Simulation summary

Formula  System  Theory  Remark  Result
Mg+Ta co-substituted Hf₀.₅Zr₀.₅O₂ with the tetragonal P42/nmc structure (cation-site fractions: 3.12% Mg, 6.25% Ta)  stress-free, Zr₁₅Hf₁₄Ta₂MgO₆₄ SQS supercell, one configuration  r²SCAN+rVV10  the tetragonal cell is distorted, and is tetragonal only on average; the atoms moved further after the cell was relaxed, which leaves some stress  Ta effective coordination number 5.6; average bond length of Ta 1.990 Å; Hf effective coordination number 6.6; average bond length of Hf 2.130 Å; Zr effective coordination number 6.6; average bond length of Zr 2.145 Å
Ca,Ta:HfO₂, orthorhombic Pbcn, 3.12% Ca + 6.25% Ta on cation sites  stress-free, Hf₂₉Ta₂CaO₆₄ SQS supercell, one configuration  r²SCAN+rVV10  -  Ta effective coordination number 5.7; average bond length of Ta 1.990 Å; Hf effective coordination number 5.8; average bond length of Hf 2.079 Å; Ca effective coordination number 5.9; average bond length of Ca 2.256 Å
magnesium and tantalum co-doped HfO₂, antipolar orthorhombic phase (Pbca), at 6.25% and 12.5% of cation sites, respectively  stress-free, Hf₂₆Ta₄Mg₂O₆₄ SQS supercell, one configuration  r²SCAN+rVV10  -  Ta effective coordination number 6.6; average bond length of Ta 2.044 Å; Hf effective coordination number 6.8; average bond length of Hf 2.128 Å; Mg effective coordination number 6.4; average bond length of Mg 2.162 Å
P21/c monoclinic phase of ZrO₂ with Mg dopants on 6.25% of cation sites and Ta co-dopants on 12.5%  stress-free, Zr₂₆Ta₄Mg₂O₆₄ SQS supercell, one configuration  r²SCAN+rVV10  -  Ta effective coordination number 6.3; average bond length of Ta 2.032 Å; Zr effective coordination number 6.7; average bond length of Zr 2.137 Å; Mg effective coordination number 6.4; average bond length of Mg 2.158 Å